Calculated properties

crystal; space group; system; functional; result; experimental value
AlPO4; P21; (001) surface, 4.5 Å film; PBE+D3(BJ); electron affinity 2.81 eV; -
InGaB6Sb8; Amm2; -; DFT-PBE; average distance from Ga to its 4 nearest neighbors 2.615 Å; -
Sn2Ge3Se2S3; Cm, no. 8; -; DFT-PBEsol; "ρ 5.219 g/cc; average distance from each atom to its closest neighbor 2.528 Å; length of lattice vector a 19.87 Å; length of lattice vector b 3.905 Å; lattice parameter c 5.825 Å; lattice angle β of the conventional cell 92.64 degrees"; -
MnCoPdNi; Pmmm; Zn substituting for Ni, 25% Zn; DFT-PBE; "length of lattice vector a 3.667 Å; length of lattice vector b 3.707 Å; lattice parameter c 3.793 Å; average distance from the impurity site to the 12 nearest atoms 2.654 Å; relative change in mean atomic volume 1.454 %"; -
(010)-oriented CdHg2Zn3Se6 surface; Cm, no. 8; film 19.0 angstroms in thickness; DFT-PBE; "average distance from each atom to its closest neighbor 2.515 Å; film thickness measured between the outermost atomic centers 17.60 Å; minimum interatomic distance 2.424 Å"; -
LaB6 (lanthanum hexaboride); Pm-3m, no. 221; (110) slab, film 11.7 angstroms in thickness; DFT (LDA); mean density of states in a window of roughly ±0.2 eV centred on EF 0.217 states/eV per atom; -
LiH; Fm-3m; (001) surface, 4.0 Å film; DFT-r2SCAN; surface energy γ 0.38 J m-2; -
iodargyrite (silver iodide); -; Se-on-I substitution, 1 in every 18 substituted; DFT-PBEsol; "calculated widest gap in the density of states around EF 1.117 eV; calculated HOMO-LUMO energy gap ΔEHL 0.000 eV"; undoped AgI (wurtzite, P63mc): band gap = 2.8 eV (300 K)
K6Si2O7; P21/c, no. 14; neutral vacancy on the K sublattice (site 2 of 3), 30-atom supercell; DFT-PBE; "M_tot per cell 1 Bohr magnetons; maximum local spin moment 0.117 Bohr magnetons"; -
(11-20)-oriented NaBeAs surface; P63/mmc, no. 194; film 5.7 angstroms in thickness; DFT-r2SCAN; ionisation energy 4.67 eV; -
Ti3F6Br4Cl2; C2/m, no. 12; -; optB88-vdW; mean atomic volume 24.0 Å3/atom; -
WMoSTe3; Cm, no. 8; two-dimensional (2D) nanosheet, number of layers: 3; HSE06@PBE; calculated electronic band gap 0.88 eV; -